Calculated properties

Ge1 O4 Zr1 (C2/m) by PBEsol -> mean distance from the Ge site to its 6 nearest neighbours 2.027 Å